When Cd2Ti3O8 (C2/m) is calculated with r²SCAN, the distance to the next valence band is 0.01 eV.
We ran r²SCAN on ScPd4Ag3 (I4/mmm) and found that its unscreened plasma energy of free electrons is 3.94 eV, its least unscreened plasma energy over polarisations is 3.83 eV, its plasmonic quality −ε1/ε2 at 633 nm is 0.17, its sunlight absorbed by an opaque piece is 39 %, its daylight through a 10 nm film is 20 % and its width of hyperbolic range is 0.00 eV.
When SrCaZnAl (F-43m) is calculated with r²SCAN, the states at the Fermi level per eV per atom of its element (Sr 4d) is 0.55, the states at the Fermi level per eV per atom of its element (Ca 3d) is 0.42, the states at the Fermi level per eV per atom of its element (Zn 3d) is 0.008 and the states at the Fermi level per eV per atom of its element (Al 3p) is 1.07.
We ran r²SCAN on LaAgInGa2 (I-4m2) and found that its resistivity times mean free path along worst axis is 28.5 ×10⁻¹⁶ Ω m².
We ran r²SCAN on Ag9In2Sn (P4/mmm) and found that its mean interband ε2 from 800 to 2500 nm is 31.
When C11H14AuCl4NOS (P-1) is calculated with r²SCAN+rVV10, the hole mass (at 5° from [110]) is 20 m_e.
We ran r²SCAN on LiGd2IrO6 (P21/c) and found that its sizes of spin moments (with spin-orbit coupling, Gd) is 6.81 μB, its sizes of spin moments (with spin-orbit coupling, Ir) is 0.71 μB and its net spin moment (with spin-orbit coupling) is 12.15 μB per formula unit.
When silver hexaselenohypodiphosphate (Ag2PSe3) (P2_12_12_1) is calculated with r²SCAN, the elastic constant (C44) is 15.0 GPa, the elastic constant (C55) is 10.3 GPa and the elastic constant (C66) is 12.8 GPa.
We ran r²SCAN+rVV10 on USnBr6 (P-1) and found that its bulk over shear modulus is 2.35, its longitudinal sound speed is 1.85 km/s, its transverse sound speed is 0.97 km/s, its mean sound speed is 1.08 km/s, its Debye temperature is 97 K and its minimum lattice thermal conductivity is 0.19 W/(m K).
We ran r²SCAN on pyrochlore Tl2Ge2O7 and found that its distance to the next valence band is 0.00 eV.
We ran r²SCAN on BaMgAu2In (I-4m2) and found that its width of hyperbolic range is 0.00 eV and its mean interband ε2 from 800 to 2500 nm is 35.
When C12H8O3S (P-1) is calculated with r²SCAN+rVV10, the elastic constant (C11) is 15.4 GPa, the elastic constant (C12) is 7.2 GPa, the elastic constant (C13) is 11.3 GPa, the elastic constant (C22) is 32.6 GPa, the elastic constant (C23) is 7.5 GPa and the elastic constant (C33) is 22.4 GPa.
When Pt4Cu5Ag (Pmmm) is calculated with r²SCAN, the electrons per atom (filled shells, Pt 5d) is 9.2, the band centre from the Fermi level (filled shells, Pt 5d) is -2.98 eV, the electrons per atom (filled shells, Cu 3d) is 9.7, the band centre from the Fermi level (filled shells, Cu 3d) is -2.34 eV, the electrons per atom (filled shells, Ag 4d) is 9.8 and the band centre from the Fermi level (filled shells, Ag 4d) is -4.89 eV.
We ran r²SCAN on TaSb2 (I4/mcm) and found that its colour CIELAB (L*) is 77, its colour CIELAB (a*) is -2, its colour CIELAB (b*) is 2 and its colour CIELAB (C*) is 2.
When Sc3AgZn8 (P3m1) is calculated with r²SCAN, the elastic constant (C11) is 160 GPa, the elastic constant (C12) is 59.9 GPa, the elastic constant (C13) is 58.1 GPa, the elastic constant (C33) is 172 GPa, the elastic constant (C44) is 50.2 GPa and the elastic constant (C14) is 10.1 GPa.
When Ca2Ni4ZnSn3 (P-4m2) is calculated with r²SCAN, the permittivity at 633 nm (ε1) is -6.0 and the permittivity at 633 nm (ε2) is 11.
When BaMgAu2Al2 (P-3m1) is calculated with r²SCAN, the reflectance (450 nm) is 51 %, the reflectance (550 nm) is 49 %, the reflectance (633 nm) is 55 % and the reflectance (650 nm) is 58 %.
We ran r²SCAN on Sr2AgZn (Amm2) and found that its mean Bader basin volume (Sr) is 24.3 Å³, its mean Bader basin volume (Ag) is 40.7 Å³ and its mean Bader basin volume (Zn) is 37.0 Å³.
We ran r²SCAN+rVV10 on Y2SnTe (R-3m) and found that its states at Fermi level with spin-orbit coupling is 0.16 per eV per atom.
When CaSF (I4/mmm) is calculated with r²SCAN, the shear modulus is 20.4 GPa, the Young's modulus is 55.4 GPa, the Poisson ratio is 0.36, the density is 2.85 g/cm³, the hydrostatic bulk modulus is 66.2 GPa and the universal anisotropy index is 8.7.
We ran r²SCAN on Sc6Bi2As (P-62m) and found that its formation energy is -0.79 eV per atom.
We ran r²SCAN on KPd2P2 (C2/m) and found that its absorption of a small sphere in water (400 to 700 nm) is 14 μm²/μm³ and its absorption of a small sphere in water (700 to 1350 nm) is 7.2 μm²/μm³.
We ran r²SCAN on V5Mo4Re (P4/mmm) and found that its colour CIELAB (L*) is 81, its colour CIELAB (a*) is -1, its colour CIELAB (b*) is 3 and its colour CIELAB (C*) is 3.
We ran r²SCAN on ZrNb5C5 (C2/m) and found that its electrons per atom (filled shells, Zr 4d) is 2.9, its electrons per atom (filled shells, Nb 4d) is 3.9, its band centre from the Fermi level (filled shells, Nb 4d) is -3.53 eV, its electrons per atom (filled shells, C 2p) is 3.2 and its band centre from the Fermi level (filled shells, C 2p) is -4.14 eV.